With PBEsol, we obtain for RbVN2 (Fd-3m) (remark: doubtful) a ⟨ε_∞⟩ of 18.79 and an orientationally averaged refractive index in the long-wavelength limit of 4.335.
With N12, we obtain for KInI3 (R-3) (remark: doubtful) a ⟨ε_∞⟩ of 5.460 and an orientationally averaged refractive index in the long-wavelength limit of 2.337.
With PBEsol, we obtain for RbSrSb (P63/mmc) (remark: doubtful) a ⟨ε_∞⟩ of 9.002 and an orientationally averaged refractive index in the long-wavelength limit of 3.000.
Calculations on Sr2AuP (R3m) with N12 (remark: doubtful) yield a ⟨ε_∞⟩ of 9.582 and an orientationally averaged refractive index in the long-wavelength limit of 3.095.
With PBEsol, we obtain for GaAlPAs (P3m1) (remark: doubtful) a ⟨ε_∞⟩ of 10.49 and an orientationally averaged refractive index in the long-wavelength limit of 3.239.
Calculations on YIn3AlN5 (R3m) with r²SCAN+D3(BJ)-ATM (remark: doubtful) yield a ⟨ε_∞⟩ of 7.029 and an orientationally averaged refractive index in the long-wavelength limit of 2.651.
With PBEsol, we obtain for NaMg4PAs2 (P4/mmm) (remark: doubtful) a ⟨ε_∞⟩ of 8.856 and an orientationally averaged refractive index in the long-wavelength limit of 2.976.
Calculations on cubic perovskite SnTiO3 (starting symmetry: Pmmm) with PBEsol (remark: doubtful) yield a ⟨ε_∞⟩ of 9.558 and an orientationally averaged refractive index in the long-wavelength limit of 3.092.
Calculations on Cs2PoI6 (Fm-3m) (+4.5% isotropic strain within the (110) plane) with r²SCAN yield a ⟨ε_∞⟩ of 4.089 and an orientationally averaged refractive index in the long-wavelength limit of 2.022.
Calculations on rhombohedral perovskite KNbO3 (-2% isotropic strain within the (10-10) plane) with LDA yield a ⟨ε_∞⟩ of 5.635 and an orientationally averaged refractive index in the long-wavelength limit of 2.374. In the lab, unstrained KNbO3 (Amm2) shows an electronic permittivity of 4.69 and a refractive index of 2.3.
With PBEsol, we obtain for BaSrAgSb (F-43m) (remark: doubtful) a ⟨ε_∞⟩ of 42.08 and an orientationally averaged refractive index in the long-wavelength limit of 6.487.
Calculations on ZnMg5Se4Te2 (P3m1) with EV93 yield a ⟨ε_∞⟩ of 4.941 and an orientationally averaged refractive index in the long-wavelength limit of 2.223.